Crystal & Space group & Case & Functional & Remark & top zone-centre optical mode [1/cm] \\
\hline
Mg3ZnO4 & Pmmm & +1.2% biaxial strain in the (001) plane & PBEsol & without LO-TO splitting & 559 \\